formula  space group  case  functional  remark  result  measured
RhZnSn  F-43m  on the lattice of AgZnSn  r²SCAN  -  density of states within about 0.2 eV of the Fermi level 0.550 states/eV per atom; mean Fermi velocity 7.827 10⁵ m/s; Drude plasma energy (mean over directions) 6.789 eV; resistivity times mean free path, ρλ (mean over directions) 9.174 10⁻¹⁶ Ω m²  -
mercury gold bismuth arsenide HgAuBi2As2  #6  -  HSE06  -  energy of formation 0.09 eV per atom  -
ZnGa2SeSTe2  P1  -  PET-MAD-S 1.6+D3(BJ) (machine-learned potential)  -  energy of formation -0.65 eV per atom  -
ytterbium oxide chloride (YbOCl)  #166  -  r2SCAN+D3(BJ)  doubtful: two programs disagree under rVV10  lattice constant a 3.723 Å; mean distance to the nearest neighbour 2.398 Å  a = 3.726 Å (SmSI type)
intermetallic RuNi3Al4  #229  -  HSE06  -  lowest optical phonon at the zone centre (negative if imaginary) 128.0 cm⁻¹  -
VPdAl2  P4/mmm  -  PET-MAD-S 1.6 (machine-learned potential)  -  volume 14.2 Å³ per atom  -
Al6P2As3Sb  #156  -  PET-MAD-S 1.6 (machine-learned potential)  -  volume 23.1 Å³ per atom  -
intermetallic TiRhBi  #216  -  RPA@r2SCAN  -  energy of formation -0.58 eV per atom  -
beryllium zinc cadmium selenide Be2ZnCdSe4  #7  -  HSE06  -  computed band gap 3.20 eV  -
HfSn2S3Se3  #146  with the lattice vectors of TiSn2S3Se3  HISS  -  computed smallest direct gap 1.897 eV  -
cadmium metaborate (CdB2O4)  #66  -  SevenNet-l3i5 (machine-learned potential)  -  lowest optical phonon at the zone centre (negative if imaginary) -28.37 cm⁻¹  -
L12 NbIr3  -  ε_[110] = +2%, uniaxial  HSE06  -  lowest optical phonon at the zone centre (negative if imaginary) 127.8 cm⁻¹  -